{"formula": "monoclinic Sc₅S₇", "sg": "C2/m", "case": "Scᵢ defect", "xc": "DFT-r2SCAN", "remark": "with the framework broken", "binding energy of one added Sc atom [eV]": -0.61}